derived from AMSET without the carriers' screening of phonons (r2SCAN's bands fitted to HSE06's, with spin-orbit coupling), and from the phonons' Boltzmann equation (r2SCAN) predicts that Ag2GeO3 (P212121) has a peak n-type ZT at 600 K with the lattice thermal conductivity scaled from 300 K of 0.196.

derived from AMSET without the carriers' screening of phonons (r2SCAN's bands fitted to HSE06's, with spin-orbit coupling), and from the phonons' Boltzmann equation (r2SCAN+rVV10) predicts that Sn2Se3 (Pnma) has a peak n-type ZT at 600 K with the lattice thermal conductivity scaled from 300 K of 1.134.

derived from AMSET without the carriers' screening of phonons (r2SCAN's bands fitted to HSE06's, with spin-orbit coupling), and from the phonons' Boltzmann equation (r2SCAN) predicts that KCuS (Pnma) has a peak n-type ZT at 600 K with the lattice thermal conductivity scaled from 300 K of 0.244.

derived from AMSET without the carriers' screening of phonons (r2SCAN's bands fitted to HSE06's, with spin-orbit coupling), and from the phonons' Boltzmann equation (r2SCAN) predicts that zinc-blende AlAs (F-43m) has a peak n-type ZT at 600 K with the lattice thermal conductivity scaled from 300 K of 0.0352.

derived from AMSET without the carriers' screening of phonons (r2SCAN's bands fitted to HSE06's, with spin-orbit coupling), and from the phonons' Boltzmann equation (r2SCAN+rVV10) predicts that Cu2ZnSiTeSe3 (P1) (temperature: 300) has a peak n-type ZT at 600 K with the lattice thermal conductivity scaled from 300 K of 0.246.

derived from AMSET without the carriers' screening of phonons (r2SCAN's bands fitted to HSE06's, with spin-orbit coupling), and from the phonons' Boltzmann equation (r2SCAN+rVV10) gives CaBi2Te4 (R-3m) a peak n-type ZT at 600 K with the lattice thermal conductivity scaled from 300 K of 0.164.

derived from AMSET without the carriers' screening of phonons (r2SCAN's bands fitted to HSE06's, with spin-orbit coupling), and from the phonons' Boltzmann equation (r2SCAN+rVV10) predicts that HgZn2Se3 (Imm2) (temperature: 300) has a peak n-type ZT at 600 K with the lattice thermal conductivity scaled from 300 K of 0.205.

derived from AMSET without the carriers' screening of phonons (r2SCAN's bands fitted to HSE06's, with spin-orbit coupling), and from the phonons' Boltzmann equation (r2SCAN) gives Na2MgSiO4 (Pc) a peak n-type ZT at 600 K with the lattice thermal conductivity scaled from 300 K of 0.027.

derived from AMSET without the carriers' screening of phonons (r2SCAN's bands fitted to HSE06's, with spin-orbit coupling), and from the phonons' Boltzmann equation (r2SCAN+rVV10) predicts that BaSe2S (P-421m) has a peak n-type ZT at 600 K with the lattice thermal conductivity scaled from 300 K of 0.296.

derived from AMSET without the carriers' screening of phonons (r2SCAN's bands fitted to HSE06's, with spin-orbit coupling), and from the phonons' Boltzmann equation (r2SCAN+rVV10) gives chalcopyrite LiGaTe2 (I-42d) a peak n-type ZT at 600 K with the lattice thermal conductivity scaled from 300 K of 0.308.

derived from AMSET without the carriers' screening of phonons (r2SCAN's bands fitted to HSE06's, with spin-orbit coupling), and from the phonons' Boltzmann equation (r2SCAN) predicts that Cu2ZnSiSe2S2 (C2) has a peak n-type ZT at 600 K with the lattice thermal conductivity scaled from 300 K of 0.122.

derived from AMSET without the carriers' screening of phonons (r2SCAN's bands fitted to HSE06's, with spin-orbit coupling), and from the phonons' Boltzmann equation (r2SCAN+rVV10) predicts that Mg2ZnS3 (Cc) has a peak n-type ZT at 600 K with the lattice thermal conductivity scaled from 300 K of 0.029.